Computed values

CsNa$_2$BO$_3$, slab cut parallel to the (100) plane, roughly 9 angstroms thick by DFT-PBE -> ionization energy 3.96 eV
Sr2HfTiO6 (I4/m), (100) surface, 11.2 Å film by DFT-PBE -> ionization energy 6.15 eV
GaAlO$_3$ (11$\bar{2}$0) surface (R$\bar{3}$), film thickness 7.3 Å by DFT (LDA) -> ionization energy 7.38 eV
BiSbS$_3$ (P2$_1$/m), freestanding sheet, 2-layer-thick film by optB88-vdW -> ionization energy 6.25 eV
zinc blende GaSb (110) surface, film thickness 4.3 Å by HSE06@PBE -> ionization energy 5.09 eV; vs experimental value: ionisation energy 4.76 eV (single crystal, (110) face, photoelectric threshold)
Ga$_3$AsP$_2$ (100) surface (Cmc2$_1$), film thickness 5.8 Å by DFT-PBEsol -> ionization energy 5.52 eV
In$_2$SeS (P$\bar{3}$m1), freestanding sheet, 1-layer by PBE+D3 (remark: doubtful) -> ionization energy 6.26 eV
Zn$_2$SiO$_4$ (010) surface (Pbam), film thickness 14.1 Å by DFT-PBEsol -> ionization energy 5.68 eV
BeCdZnSe$_3$ (11$\bar{2}$0) surface (P3m1), film thickness 5.9 Å by DFT-r2SCAN -> ionization energy 6.06 eV
TiO$_2$ (10$\bar{1}$1) surface (P6$_2$22), film thickness 7.8 Å by LAK -> ionization energy 8.29 eV; vs experimental value: TiO2 (anatase, I41/amd): ionisation energy 7.3 eV (valence band maximum relative to vacuum)
Sr$_3$CrN$_3$ (0001) surface (P6$_3$/m), film thickness 5.3 Å by DFT-PBEsol (remark: doubtful) -> ionization energy 2.22 eV
In$_3$Sb$_3$Se$_2$STe$_6$, freestanding sheet by r2SCAN+D4 (remark: doubtful) -> ionization energy 5.70 eV
Al$_5$P$_3$Sb$_2$ (100) surface (I$\bar{4}$m2), film thickness 4.1 Å by HSE06+D3(BJ) -> ionization energy 5.41 eV
Sr2HfSnO6 (I4/m), (100) surface, 8.5 Å film by revPBE -> ionization energy 5.52 eV
GaAlAs2 (Pmn21), (100) surface, 6.1 Å film by DFT-PBE -> ionization energy 5.36 eV
6H-PbI2 (P3m1), sheet, 2 layers by DFT (LDA) -> ionization energy 6.47 eV